With LDA, we obtain for Co3NiSiGe (space group Pm) (remark: doubtful: it includes the strain energy of another functional's geometry) a formation enthalpy of -0.41 eV/atom.

Calculations on Zr6TiGeO16 (space group C2, #5) with GGA-PBE yield a formation enthalpy of -3.17 eV/atom.

With BLYP, we obtain for Zr10Ge7 (space group P-31m, #162) (remark: doubtful: it includes the strain energy of another functional's geometry) a formation enthalpy of -0.63 eV/atom.

With LDA, we obtain for GeBiSb3Te7 (space group P3m1, #156) a formation enthalpy of -0.13 eV/atom.

Calculations on Pd2InAs (space group Pmn21, #31) with LDA (remark: doubtful: it includes the strain energy of another functional's geometry) yield a formation enthalpy of -0.42 eV/atom.

With GGA-PBE, we obtain for Ag2GaAlO4 (space group P-6m2, #187) a formation enthalpy of -1.57 eV/atom.

Calculations on PbMgS2 (space group R3m) with optB88-vdW yield a formation enthalpy of -1.03 eV/atom.

With GGA-PBEsol, we obtain for WIrCoNi (space group Pmmm, #47) a formation enthalpy of -0.12 eV/atom.

With r²SCAN+rVV10, we obtain for FeTaSe4 (space group P-6m2, #187) (ferromagnetic) (remark: doubtful) a formation enthalpy of -0.55 eV/atom.

Calculations on NbCo2Ga (space group P4/mmm) with PET-OMat-S (machine-learned potential) yield a formation enthalpy of -0.21 eV/atom.

With SevenNet-l3i5 (machine-learned potential), we obtain for ordered PtGe0.25Si0.75 (space group R3m, #160) a formation enthalpy of -0.49 eV/atom.

When BaTiO3 (P4mm) is measured, the formation enthalpy is -1659.8 kJ/mol, or -3.4405 eV/atom (298 K). With GGA-PBE, we obtain for cubic barium titanate (space group Pm-3m, #221) a formation enthalpy of -3.09 eV/atom.

Calculations on Ca3FeGe2O8 (space group C2/c, #15) with PBE+U yield a formation enthalpy of -2.64 eV/atom.

With GGA-PBE, we obtain for Zn4SnSe5 (space group R-3m, #166) a formation enthalpy of -0.41 eV/atom.

With optB88-vdW, we obtain for InAlSe3 (space group Cm, #8) (remark: doubtful: it includes the strain energy of another functional's geometry) a formation enthalpy of -0.65 eV/atom.

Calculations on ScAl3O6 (space group R3, #146) with WC (remark: doubtful: it includes the strain energy of another functional's geometry) yield a formation enthalpy of -3.26 eV/atom.